Crystal, Symmetry, System, Theory, Remark, Result, measured
RuCuO4, #14, -, MS-PBEl, -, density of states N(E) averaged over approximately EF ± 0.4 eV 0.608 states/eV per atom, -
AgMnTiS4, #74, "point defect Pt_Ag, on 1 of 4 sublattice sites", vdW-DF2, -, density of states N(E) averaged over approximately EF ± 0.4 eV 0.605 states/eV per atom; total magnetic moment per cell 0.054 μ_B; largest local magnetic moment (spin contribution) 2.463 μ_B, -
Ti4C3Bi, #166, "(11-20) face, 7.9 Å thick", r2SCAN, -, average nearest-neighbor distance ⟨dNN⟩ 2.166 Å; slab thickness between the outermost nuclei 7.474 Å; shortest interatomic distance 1.929 Å, -
La4Ti3O12, #148, "point defect In_Ti (site 2 of 2), on 1 of 6 sublattice sites", PBEsol, -, substitution energy E_sub 7.29 eV, -
Sr2Bi3, #12, -, PBEsol, -, density of states N(E) averaged over approximately EF ± 0.4 eV 0.409 states/eV per atom, -
Mg2CdZn5O8, R3m, -, HSE06, -, computed largest gap near EF 1.813 eV; computed HOMO-LUMO energy gap ΔEHL 1.813 eV, -
LaInZnTeSe2, Pm, -, AM05, doubtful: it includes the strain energy of another functional's geometry, mixing energy relative to LaInZnTe3 and LaInZnSe3 in the P21/m structure -1.212 meV per atom, -
PtBiSe, #198, "(001) face, 6.4 Å thick", HISS, -, computed E_gap 0.72 eV, "bulk PtBiSe (pyrite type): band gap = 0 eV (a metal, no gap)"